Simulation summary

## BaNi2Zn9 (110) (I41/amd), another termination, nonmagnetic calculation
r2SCAN results
E_surf: 1.04 J m⁻²

## C40 TaSi2 (11-20) (P6422)
r2SCAN results
E_surf: 2.28 J m⁻²

## C4S2F12 (100) (P21/c)
r2SCAN+D4 results
E_surf: 0.07 J m⁻²

## Cd3SiO5 (110) (P4/nmm)
r2SCAN results
E_surf: 1.11 J m⁻²